Simulation summary

crystal & space group & method & mean atomic volume [Å^3/atom] \\
\hline
Ca2MnAs2 & Ibam & DFT-r2SCAN & 24.0 \\